Calculations on Bi on Ge's site in rutile GeO2 (P42/mnm) with HSE06 (remark: a charge may not be stable; this method missed its lab check on levels) yield a zero phonon line (hole capture at charge 0) of 2.80 eV, a relaxation energy (hole capture at charge 0) of 1.08 eV, a mean phonon energy (hole capture at charge 0) of 85 meV, a lower bound on the Huang Rhys factor (hole capture at charge 0) of 12.7, a classical barrier to nonradiative capture (hole capture at charge 0) of 0.69 eV and an emission peak if radiative (hole capture at charge 0) of 1.73 eV. With r²SCAN, we obtain for a Zn atom (bonded to 4 O; 3.55 Å from the defect) at an O vacancy holding one H (charge -1; as H on metal; the missing O was bonded to 2 In and 2 Zn; nearest metals Zn at 1.5 Å, In at 1.7 Å, Zn at 2.1 Å, In at 2.5 Å and In at 3.5 Å) in amorphous InGaZnO_x (In/Ga/Zn molar ratio 2/1/3) (remark: not checked against measurements; a learned potential made the glass; it may ionize in a larger cell; metals trap two of the electrons, and in HSE06 such forms are almost never as stable as charge +1; without the cell's charged background, about 0.2 eV higher per unit of positive charge; with the core hole its sign may differ) an initial-state Zn 1s binding-energy shift (relative to its element's mean in the defect-free film) of -0.39 eV and an initial-state Zn 1s binding-energy shift (relative to the same atom without the defect) of -0.05 eV.